Simulation summary

compound  system  theory  remark  −E<sub>form</sub> per atom of the adsorbed cluster, relative to isolated adatoms (positive = stable) [eV]  per-atom atomisation energy of the adsorbed cluster into gas-phase atoms, leaving the clean slab [eV]  fragmentation energy into adsorbed clusters of 2 and 2 atoms [eV]
4-atom In cluster on TiN(111) terminated by a complete F layer at the positions of the next N layer  lowest-lying isomer found, unreacted with the support  r2SCAN+rVV10  this method missed its lab check; an idealized termination  0.56  1.48  1.62